First-principles data

Bi2O3 [P-421c] / optB88-vdW / computed band gap 1.43 eV [experiment: band gap 2.58 eV (β, tetragonal)]
MoC [P6_3/mmc], (10-10) facet, 7.6 Å thick / rVV10 / computed band gap 0.00 eV [experiment: bulk MoC (phase not stated): band gap 0 eV (a metal, no gap)]